Calculated properties

r2SCAN gives hafnium-doped GaAs (F-43m) with a dopant concentration of 6.9×10²⁰ atoms/cm³ (3.12% of the gallium replaced) (periodic array of neutral dopants, at the undoped r2SCAN lattice, no spin-orbit coupling) (remark: not checked against measurements; dopant states pin the Fermi level, so the carrier count is an estimate) an average energy of the lowest majority-spin Hf d-like level in the conduction band referenced to the VBM of 1.43 eV, an E_min(Hf d, majority spin, CB) − E_VBM of 1.31 eV, a top of the lowest Hf d level in the majority-spin channel of the conduction band above the valence band maximum of 1.58 eV, a lowest majority-spin Hf d-level occupancy in the CB of 45 % and a Hf character of the lowest majority spin Hf d-derived conduction-band level of 60 %.